Computed values

Compound & Space group & lab value & Functional & Result \\
\hline
cristobalite-type BPO4 & - & density = 2.804 g/cm³ (tetragonal, X-ray density, grown by chemical transport) & r²SCAN & crystal density 2.79 g/cm^3; energy above the lowest-energy combination of other phases -185 meV per atom; cohesive energy of the solid 5.97 eV/atom \\
Na3Sm2Tl4 & P-3m1, No. 164 & - & r²SCAN & crystal density 7.85 g/cm^3; energy above the lowest-energy combination of other phases 49 meV per atom; electronic density of states at the Fermi level N(EF) 0.45 per eV per atom \\
Rb2PdO2 & Immm, No. 71 & - & r²SCAN & crystal density 5.74 g/cm^3; energy above the lowest-energy combination of other phases -51 meV per atom; cohesive energy of the solid 3.37 eV/atom \\
PdSeS & P212121, No. 19 & - & vdW-DF3-opt2 & crystal density 5.95 g/cm^3; energy above the lowest-energy combination of other phases 35 meV per atom; electronic density of states at the Fermi level N(EF) 0.10 per eV per atom \\
LiMgPd2 & Fm-3m, No. 225 & - & r²SCAN & crystal density 7.04 g/cm^3; energy above the lowest-energy combination of other phases -14 meV per atom; cohesive energy of the solid 3.47 eV/atom; electronic density of states at the Fermi level N(EF) 0.18 per eV per atom \\
Lu2In & P63/mmc, No. 194 & - & r²SCAN & crystal density 9.91 g/cm^3; energy above the lowest-energy combination of other phases -10 meV per atom; cohesive energy of the solid 4.10 eV/atom; electronic density of states at the Fermi level N(EF) 0.93 per eV per atom \\
BiBr & C2/m, No. 12 & - & r2SCAN+D4 & crystal density 6.76 g/cm^3; energy above the lowest-energy combination of other phases 16 meV per atom \\
BaTaO2N & Pmc21 & - & r2SCAN+rVV10 & crystal density 8.70 g/cm^3; cohesive energy of the solid 6.94 eV/atom \\
BaZnO2 & P3121, No. 152 & - & r²SCAN & crystal density 5.80 g/cm^3; energy above the lowest-energy combination of other phases -11 meV per atom; cohesive energy of the solid 4.56 eV/atom \\
LiB2C2 & Pmm2, No. 25 & - & r²SCAN & crystal density 1.94 g/cm^3; cohesive energy of the solid 5.92 eV/atom; electronic density of states at the Fermi level N(EF) 0.25 per eV per atom \\
CsIO3 & R3m, No. 160 & CsIO3 (cubic, Pm-3m): density = 4.85 g/cm³ & r²SCAN & crystal density 4.96 g/cm^3; energy above the lowest-energy combination of other phases -84 meV per atom; cohesive energy of the solid 3.11 eV/atom \\
La3Y3Ir2 & P21/m, No. 11 & - & r²SCAN & crystal density 7.49 g/cm^3; energy above the lowest-energy combination of other phases 27 meV per atom; cohesive energy of the solid 5.35 eV/atom; electronic density of states at the Fermi level N(EF) 1.05 per eV per atom \\
CaZrHg6 & Fm-3m, No. 225 & - & GGA-PBEsol & crystal density 12.66 g/cm^3; electronic density of states at the Fermi level N(EF) 0.72 per eV per atom \\
In5P3S2Br2 & Imm2, No. 44 & - & r2SCAN+rVV10 & crystal density 4.45 g/cm^3; energy above the lowest-energy combination of other phases 38 meV per atom; cohesive energy of the solid 3.33 eV/atom \\
ZnPtO3 & R-3 & - & r²SCAN & crystal density 9.44 g/cm^3; energy above the lowest-energy combination of other phases 39 meV per atom; cohesive energy of the solid 4.15 eV/atom \\
AuZnAl & F-43m & - & r²SCAN & crystal density 8.85 g/cm^3; energy above the lowest-energy combination of other phases 30 meV per atom; cohesive energy of the solid 3.14 eV/atom; electronic density of states at the Fermi level N(EF) 0.33 per eV per atom \\